Simulation summary

1. methylated amorphous SiO2 (a model of SiOCH), with 2.8 Si-CH3 and 1.4 OH per nm², carrying the product of C-H* + RuO4 → C-(RuO4·H)*, H2 adsorbed, 1.45 nm² cell, gas at 10 Pa: transition-state theory on HSE06-D3(BJ)//r2SCAN+rVV10 (remark: not checked against measurements; one patch of a glass that a learned potential made; the slab may have a lower form) log10 of the equilibrium fractional coverage by the intact molecule, ignoring reactions (250 °C) -8.0